Computed values

Formula & Symmetry & Method & Bulk modulus K [GPa] \\
\hline
LaRh2B2 & Fddd & r2SCAN & 171 \\
Na3PdIn3O8 & R-3m & r2SCAN & 95 \\
Fe8Al & R-3 & r2SCAN & 164 \\
Fe$_{5}$Co$_{6}$Al & Immm & r2SCAN & 201 \\
Fe$_{3}$B$_{2}$ & P4/mbm & PBEsol & 261 \\
orthorhombic beryllium silicon nitride & Pna2$_{1}$ & r2SCAN & 236 \\
Pt$_{5}$AlSb & P4/mmm & r2SCAN & 200 \\
Ba2Au17 & R-3m & r2SCAN & 112 \\